DFT results

| Formula | Case | Method | Remark | Result |
|---|---|---|---|---|
| Ru_6 supported on CH3-passivated Si(111), every top-layer Si atom capped by a single CH3 | best structure from the search, no reaction with the substrate | HSE06+D3(BJ)//r2SCAN+rVV10 | the same calculation in r2SCAN+rVV10 missed its lab check; the program warned about an electronic state | mean adsorption energy per atom relative to free atoms (positive = exothermic) 2.79 eV |
| niobium cluster (n = 6) on a bare TiN(100) substrate | best structure from the search, no reaction with the substrate | PBEsol | the same calculation in r2SCAN+rVV10 missed its lab check; a larger cell may hold a lower, longer shape; the program warned about an electronic state | mean adsorption energy per atom relative to free atoms (positive = exothermic) 6.35 eV |
| a 6-atom Co cluster on bare monoclinic HfO2(-111) | lowest form found, unreacted with the surface | r2SCAN+rVV10 | this method missed its lab check | mean adsorption energy per atom relative to free atoms (positive = exothermic) 3.29 eV; splitting energy into 4-atom + 2-atom adsorbed clusters 2.00 eV; splitting energy into 3-atom + 3-atom adsorbed clusters 1.86 eV |
| Ni_5 cluster adsorbed on a freestanding MoS2 monolayer with a top-side S vacancy concentration of 1/16 | best structure from the search, no reaction with the substrate | rev-vdW-DF2 | the same calculation in r2SCAN+rVV10 missed its lab check; rests on an intact structure that is metastable against reacting with the surface; the program warned about an electronic state | mean adsorption energy per atom relative to free atoms (positive = exothermic) 3.79 eV |
| Ir_2 on low-temperature (α) cristobalite SiO2(101), 4.9 F·nm⁻² | best structure from the search, no reaction with the substrate | HSE06+D3(BJ)//r2SCAN+rVV10 | the same calculation in r2SCAN+rVV10 missed its lab check; rests on an intact structure that is metastable against reacting with the surface | mean adsorption energy per atom relative to free atoms (positive = exothermic) 2.13 eV |
| Pt_3 cluster on the clean α-Al2O3(0001) surface | best structure from the search, no reaction with the substrate | rev-vdW-DF2 | the same calculation in r2SCAN+rVV10 missed its lab check; the program warned about an electronic state; the flat form isn't level | mean adsorption energy per atom relative to free atoms (positive = exothermic) 3.77 eV |